{"compound": "Mo2C", "space_group": "Pnma", "method": "GAM", "mean atomic volume [Å³/atom]": 12.2}
{"compound": "ScZr2Au3Al3", "space_group": "Amm2, orthorhombic", "system": "+2% (001) biaxial strain", "method": "DFT-LDA", "density of states within about 0.2 eV of the Fermi energy [states/eV per atom]": 0.437, "E(ε) − E(0) [meV/atom]": 9.363, "direction-averaged in-plane stress σip (positive for tension) [GPa]": 4.012}